Computed values

Within r²SCAN, an In atom (neighbours O at 2.09, 2.10, 2.15, 2.18 and 2.22 Å; nearest metal Zn at 3.21 Å; 3.49 Å from the defect) at an O vacancy holding one H (charge 0; as H on metal; the missing O was bonded to 2 In and 1 Zn; nearest metals In at 1.8 Å, In at 1.9 Å, Zn at 2.2 Å, Zn at 2.5 Å and In at 3.5 Å) in a-InGaZnO4 at a low density of 5.24 g/cm³ (remark: a learned potential made the glass; this form is never the stable one in HSE06) is found to have a s-projected atomic spin population (PAW sphere) of 0.002 electrons, an atomic p spin population (PAW sphere) of 0.000 electrons and a d-orbital spin population in the atom's PAW sphere of 0.000 electrons. Within r²SCAN, an O atom (neighbours Ga at 1.88 Å (which has 5 O), Ga at 1.91 Å (3 O), Ga at 2.02 Å (5 O); 2.14 Å from the defect) at an O vacancy (charge +1; the missing O was bonded to 3 Ga; nearest metals Ga at 1.7 Å, Ga at 2.1 Å, Ga at 2.4 Å, Ga at 2.6 Å and Ga at 3.3 Å) in amorphous Ga2O3 (a-Ga2O3) (remark: a learned potential made the glass; this form is never the stable one in HSE06) is found to have a s-projected atomic spin population (PAW sphere) of 0.006 electrons and an atomic p spin population (PAW sphere) of 0.064 electrons.